DFT results

crystal  space group  case  method  remark  result
Cd adatom on a free-standing 1H-WSe2 monolayer containing a single top-layer Se vacancy  -  -  HSE06+rVV10 on r²SCAN+rVV10 geometries  the same calculation in r2SCAN+rVV10 missed its lab check  −ΔE_ads at the most stable site, relative to the free atom 0.67 eV; transition-state energy for penetration relative to the free atom 4.73 eV; energy at the most stable site relative to an adatom on the pristine sheet -0.42 eV; transition-state energy for passing through the sheet, relative to an adatom on the pristine sheet 4.97 eV
the reaction Mo((CH3)3CN)2Cl2* → Mo((CH3)3CN)Cl2* + (CH3)3CN* on Mo(110)  -  -  harmonic transition-state theory on optB88-vdW//rev-vdW-DF2  the same calculation in rev-vdW-DF2 missed its lab check on barriers; the barrier may be far too high, as the path may not begin at the reactant's lowest pose; it probably has a faster way to split; further bonds break past the saddle  base-10 logarithm of the forward reaction rate constant in s⁻¹ at 200 °C 6.9; base-10 logarithm of the forward reaction rate constant in s⁻¹ at 300 °C 7.7; base-10 logarithm of the forward reaction rate constant in s⁻¹ at 400 °C 8.3; log10 of the reactive sticking probability at 300 °C 0.0
Ru  P6_3/mmc, #194  vacancy-mediated jump of one Rh solute atom into an adjacent vacant Ru site, migration path of 2.7 Å, initial-to-final site vector (1, 1, 0) in crystal coordinates  DFT (PBEsol)  not checked against measurements  migration barrier 2.32 eV
Ta3N5  Cmcm, #63  H interstitial  DD-RSH-CAM + a hydrogenic model with r²SCAN's band mass  a lower state may be missing; this method missed its lab check  transition level ε(+/0) measured from the VBM 2.30 eV; transition level ε(+/0) measured down from the CBM 0.00 eV
otherwise clean Si(001)-(2×1) with one subsurface C atom directly below the reaction site  -  reaction H* + H* → H2(g) (recombinative desorption) at neighbouring atoms of two dimers in one row (Si-H and Si-H), 2.36 nm² surface cell  r²SCAN+rVV10  not checked against measurements; a bare dimer is flat rather than buckled in some state; a state with two lone dangling bonds may have a lower, spin-polarized form  energy of reaction to the separated products 2.24 eV; ΔE_rxn (adsorbed products, before desorption) 2.21 eV; product desorption energy 0.04 eV
amorphous phase of Al2O3  -  one He atom, energetically preferred site in one glass model, centered 2.52 Å from the nearest atom of the unperturbed network, closest approach He–Al at 2.58 Å  rev-vdW-DF2 on r²SCAN+rVV10 geometries  not checked against measurements; a learned potential made the glass  binding energy of the dissolved species in the host (free gas as zero, negative if bound) 0.13 eV
Ta(NH)F3* → Ta(HF)NF2* on the N-terminated ε-TaN(10-11) surface  -  -  harmonic transition-state theory on r²SCAN+rVV10//rev-vdW-DF2  the same calculation in rev-vdW-DF2 missed its lab check on barriers; a lower path, on which other bonds change too, may exist; the barrier may be too low, as DFT didn't follow the whole path; a much lower path may exist  base-10 logarithm of the forward reaction rate constant in s⁻¹ at 200 °C -12.9; base-10 logarithm of the forward reaction rate constant in s⁻¹ at 300 °C -8.3; base-10 logarithm of the forward reaction rate constant in s⁻¹ at 400 °C -5.0; decadic logarithm of the backward rate coefficient in s⁻¹ at 300 °C 6.2
Co at the Σ5 (210)[001] symmetric tilt grain boundary in fcc Cu  -  substituting for Cu, 3.5 solute atoms per nm²  r²SCAN + Landauer transport  this method missed its lab check on pure metals' clean boundaries; the solute hardly binds there; the solute's site lies off the boundary plane; the functionals differ widely on the added resistance; what a magnetic solute adds depends strongly on the functional; may not be converged  spin-up specific resistance 0.297 fΩ m²; spin-down specific resistance 0.554 fΩ m²